Computed values

| Compound | Symmetry | Case | Theory | Remark | Result |
|---|---|---|---|---|---|
| 4H-silicon carbide | P6_3mc | Be_Si–B_C, 4H polytype, charge -1, on the C site with 4 Si at 1.89 Å and the Si site with 4 C at 1.89 to 1.90 Å, atom: Be with 3 C at 1.80 Å, part of the defect | HSE06 ΔSCF on r2SCAN geometries | such values missed their lab check, which had only other elements | Be 1s XPS chemical shift vs. Be on the Si site (q = -2) 1.12 eV |
| indium phosphide | - | Se_P–Be_In, charge 0, atom: Be with 3 P at 2.21 Å and 1 Se at 2.47 Å, part of the defect | PBEsol ΔSCF on r2SCAN geometries | such values missed their lab check, which had only other elements; one k-point can split like atoms by about 0.3 eV | Be 1s XPS chemical shift vs. Be on the In site (q = -1) 0.60 eV |
| wurtzite AlN | P63mc | Be on Al's site next to S on N's site, charge 0, atom: Be with 3 N at 1.76 to 1.77 Å and 1 S at 2.12 Å, part of the defect | HSE06 ΔSCF on r2SCAN geometries | such values missed their lab check, which had only other elements | Be 1s XPS chemical shift vs. Be on the Al site (q = -1) 0.42 eV |
| h-BN | P63/mmc | Be on B's site next to C on B's site, at the measured lattice, charge 0, atom: Be with 3 N at 1.53 to 1.59 Å, part of the defect | HSE06 ΔSCF on r2SCAN geometries | such values missed their lab check, which had only other elements | Be 1s XPS chemical shift vs. Be on the B site (q = -1) 1.46 eV |